Simulation summary

Q: What does HSE06-D3(BJ)//r2SCAN+rVV10 give for the reaction O-H* + O-Ti(C5Me5)(OMe)2* → (O)2Ti(C5Me5)(OMe)* + MeOH (later ligand exchange; following O-H* + Ti(C5Me5)(OMe)3 → O-Ti(C5Me5)(OMe)2* + MeOH; the grafted Ti is bonded to one O of the surface) on OH-covered a-SiO2 with 4.1 OH sites per nm² (1.45 nm² cell) (remark: may be largely strain; one patch of a glass that a learned potential made)?
A: The computed post-reaction bandgap of the thin slab with surface states included and any volatile product desorbed is 4.37 eV, the highest occupied orbital energy E_HOMO of the reacted slab (vacuum level at zero, any gaseous product desorbed) is -6.22 eV and the E_LUMO of the reacted slab vs. vacuum (any gas-phase product removed) is -1.85 eV.

Task: estimate the HSE06-D3(BJ)//r2SCAN+rVV10 result for the etch step (*Ge)GeF3 + HF(g) + NH3(g) → *GeH + GeF4(g) + NH3(g) (HF breaking the last Ge-Ge back bond, with NH3 as the proton's relay; once the site has reacted with 2 HF) on H/Ge(111) at a coverage of one H on every top-layer Ge atom (1.25 nm² cell) (remark: its k-points omit Γ, so the gap may be too wide).
Answer: computed thin-slab bandgap (before the etch step, surface states included) 1.86 eV, position of the slab's highest filled level prior to reaction, with the vacuum level set to zero -5.64 eV and slab LUMO energy vs. vacuum before the reaction step -3.78 eV

Task: estimate the HSE06-D3(BJ)//r2SCAN+rVV10 result for the reaction CH3* + H* → CH4(g) (recombinative desorption) at facing atoms of two dimer rows (Si-CH3 and Si-H) on otherwise H-passivated Si(001)-(2 × 1) surface (2.36 nm² cell) (remark: its k-points omit Γ, so the gap may be too wide).
Answer: computed electronic gap of the thin slab model with its surface states prior to the reaction step 2.40 eV, ε_HOMO of the starting slab relative to the vacuum level -5.55 eV, energy of the slab's lowest unoccupied state relative to the vacuum level before reaction -3.14 eV, computed electronic gap of the thin slab model with its surface states in the TS structure 1.42 eV, computed post-reaction bandgap of the thin slab with surface states included and any volatile product desorbed 1.56 eV and highest occupied orbital energy E_HOMO of the reacted slab (vacuum level at zero, any gaseous product desorbed) -5.32 eV

Task: estimate the HSE06-D3(BJ)//r2SCAN+rVV10 result for a neutral Sb atom on N's site in AlN(0001) covered with H (H on three top atoms in four, 1.00 nm² cell) (remark: includes a rearrangement of the surface; its k-points omit Γ, so the gap may be too wide).
Answer: computed Eg,slab with Sb in the second atomic layer, surface states included 2.97 eV, energy of the highest occupied slab level, Sb in the second atomic layer, vacuum-referenced -7.20 eV, LUMO of the slab with Sb in the second atomic layer vs. vacuum -4.23 eV, computed gap of the thin slab with its surface states (with Sb in the fourth atomic layer) 3.64 eV, highest occupied level of the slab (with Sb in the fourth atomic layer, relative to vacuum) -7.82 eV and lowest unoccupied level of the slab (with Sb in the fourth atomic layer, relative to vacuum) -4.17 eV